Simulation summary

crystal; space group; theory; K0 [GPa]
Cu2HgGeSe3S; Cm; r2SCAN meta-GGA; 66
monoclinic CaPb₂UO₆; #14; r2SCAN meta-GGA; 54
rhombohedral K₄ZnF₆; #167; r2SCAN meta-GGA; 37
ZnGa2GeN4; I-42m; r2SCAN meta-GGA; 193